Formula	Space group	Functional	G-modulus [GPa]	Young's modulus of elasticity [GPa]
CsRe3O6F10	P-1, triclinic	r2SCAN	5	14
W6Fe7	R-3m	r2SCAN	111	286